DFT results

compound  space group  case  theory  remark  maximum zone-center phonon frequency (no LO-TO splitting) [1/cm]
Ta4NiIr7  C2/m  -  PET-OMat-S (machine-learned potential)  without LO-TO splitting  198
SnCd5S2Te4  Cm  -  DFT (r2SCAN)  without LO-TO splitting  199
Sr2CAs2ClBr  Cm  uniaxial strain ∥ [010]: -1.5%  DFT-PBEsol  without LO-TO splitting  1096
Sb4Se3  R-3m  -  PET-OMat-S+D3(BJ) (machine-learned potential)  without LO-TO splitting  187
KNa2As  Fm-3m  -  DFT-PBEsol  without LO-TO splitting  166
Zr2Ti3Ir  R-3m  -  DFT (r2SCAN)  without LO-TO splitting  336
V2Pt3Zn  P4/mmm  -  DFT (LDA)  without LO-TO splitting  319
Ca2PtZn  Amm2  -  hybrid DFT (HSE06)  without LO-TO splitting  205
LuLiO2  P63/mmc  -  r²SCAN+D3(BJ)  without LO-TO splitting  923
InAlSb2  P-4m2  +1.6% biaxial strain in the (001) plane, other dimensions held  DFT-PBEsol  without LO-TO splitting  305
AcAg2BS4  I222  uniaxial strain ∥ [100]: -2.4%  PET-OMat-S (machine-learned potential)  without LO-TO splitting  619
Rb2AgZrOF5  I4mm  -  SevenNet-l3i5 (machine-learned potential)  without LO-TO splitting  781
Al3B3As4Sb2  P3m1  -  DFT (r2SCAN)  without LO-TO splitting  618
MgZnSi2P4  I-4  -  DFT-PBEsol  without LO-TO splitting  478
ZrRh2Li  P4/mmm  -  SOGGA11  without LO-TO splitting  517
Ca2Co3Au  R-3m  +2% biaxial strain in the (10-10) plane  CHGNet 0.3.0 (machine-learned potential)  without LO-TO splitting  216